Computed values

LDA predicts that monoclinic Sn$_4$Pt$_4$PdNi$_3$ (space group Cm, monoclinic) (remark: doubtful: it includes the strain energy of another functional's geometry) has an energy of mixing ΔE$_{mix}$ (reference states: PdPtSn and NiPtSn, both in space group P21/m) of 46.83 meV atom⁻¹.